Computed values

Formula	Symmetry	System	Method	Remark	Result
trigonal CN2Nb6	P-31m, trigonal	(10-10) surface, d_slab = 18.4 Å	PBEsol	-	work function 3.65 eV
zinc-blende GeSi	-	substitutional H on the Ge site, substitution level 1/27	r2SCAN+SOC	doubtful: it includes the strain energy of another functional's geometry	substitution energy 2.94 eV
Cd2ZnWO6	P21/c	Hg substituting for Zn, 1 in 4	r2SCAN	-	lattice constant a 5.401 Å; lattice constant b 5.544 Å; lattice constant c 9.553 Å; mean distance from the doped site to its 6 nearest neighbours 2.285 Å; change in volume per atom 3.106 %
LaSc2Al2	P4/mbm	(100) surface, 4.3 Å film	r2SCAN	-	mean distance to the nearest neighbour 2.929 Å; distance between the film's outermost nuclei 2.674 Å; shortest distance between two atoms 2.887 Å
orthorhombic BGa2N3	Imm2, orthorhombic	(100) surface, d_slab = 8.8 Å	r2SCAN+rVV10	-	ionization energy 5.60 eV
hexagonal CNNb2	P-6m2, hexagonal	-	r2SCAN	-	density of states within about 0.4 eV of the Fermi level 0.477 states/eV per atom
trigonal Mg2O4Si	P-3m1, trigonal	substitutional As on the Si site, substitution level 1/6	AM05	doubtful: it includes the strain energy of another functional's geometry	substitution energy 6.26 eV
monoclinic FeGe2ScZr	C2/m, monoclinic	-	HSE12s	-	volume 16.8 Å³/atom